DFT results

## Mn2CuO5 (space group C2/c, monoclinic)
r2SCAN+U results
net moment: 0.62 μB/atom